Compound  Symmetry  System  Functional  ²⁷Al quadrupolar coupling constant [MHz]  EFG asymmetry parameter η  Spin density integrated over the atom's Voronoi cell [electrons]  PAW-sphere s spin population of the atom [electrons]  Spin-up minus spin-down p occupation in the atom's PAW sphere [electrons]
wurtzite AlN  P63mc  O on N's site next to Ti on Al's site, charge 0, spin 1, about Cs symmetry, nucleus: Al with 4 N at 1.84 to 1.90 Å, 3.16 Å from the atom with the most spin, mean of 2 alike  DFT-HSE06  -3.58  0.67  0.007  0.003  0.003